Calculated properties

At the DFT-PBE level, a two-dimensional (2D) nanosheet of GeGaSbTe₄ (+3.6% in-plane biaxial strain) (remark: doubtful) shows an ionization potential of 5.20 eV. According to DFT (LDA), half-Heusler TaFeSb (F-43m) has an E_form of -0.33 eV atom⁻¹. At the DFT-r2SCAN level, NbB₂ (P6/mmm) (at 16 GPa) shows an atomic volume of 8.8 Å3/atom. According to HSE06@PBE, HfGeSiO₆ (P2) has a theoretical min. direct gap of 6.247 eV. According to DFT-r2SCAN, Ta₂NbCo₉ (P3̄m1) (+3% strain along [112̄0], no Poisson relaxation) has a DOS near EF (about ±0.4 eV) of 0.880 states/eV per atom, a strain-induced change in total energy of 14.33 meV atom⁻¹ and a uniaxial stress σ (positive in tension) of 12.85 GPa. According to DFT-r2SCAN, K2TiMoO6 (P4/mmm) (at 15 GPa) has a DOS near EF (about ±0.2 eV) of 0.088 states/eV per atom. At the DFT-PBEsol level, BaFe₂HfO₆ (R3) ((0001) biaxial strain, ε = -1.2%) (remark: doubtful) shows a harmonic mean of the directional hole effective masses of 2.136 m_e. According to DFT-PBEsol, W₃MoO₁₂ (Amm2) (remark: doubtful) has a harmonic mean of the directional hole effective masses of 1.638 m_e.